Calculated properties

compound; symmetry; functional; zz component of the La electric-field-gradient tensor in its principal axis system [×10²¹ V/m²]; quadrupole asymmetry parameter for lanthanum; unsigned quadrupole coupling constant (QCC) of La [MHz]; highest La NQR frequency [MHz]; zz component of the Zn electric-field-gradient tensor in its principal axis system [×10²¹ V/m²]; quadrupole asymmetry parameter for zinc
La-Ag-Zn-In compound La2Ag3ZnIn4; P-4m2, no. 115; r²SCAN; 5.62; 0.30; 28.0; 5.95; -2.40; 0.00